Calculated properties

Within r2SCAN+rVV10 with HSE06 band edges, BaS(100) on top of CdZnTe₂(001) [zincblende (100)] is found to have a valence offset (film less substrate) of -1.19 eV and a conduction offset (film less substrate) of 0.342 eV.
Pbca HfO2(010) on Cmcm InPO4(011) was studied in r2SCAN+rVV10, where its work of separation equals 1.77 J/m² and its shortest distance across equals 2.00 Å.
a CoPt(101)/HfB₁₂(111) junction was studied in r2SCAN+rVV10, where its shortest distance across equals 2.08 Å.
Within r2SCAN+rVV10 with HSE06 band edges, RbF(100) on top of RbErS₂(101̄1) (remark: 4f levels left out) is found to have a valence offset (film less substrate) of -2.54 eV and a conduction offset (film less substrate) of 2.04 eV.